crystal & space group & method & electron effective mass [m_e] \\
\hline
C₈H₁₀BrN₃O₂ & Cc & r2SCAN+rVV10 & 3.80 \\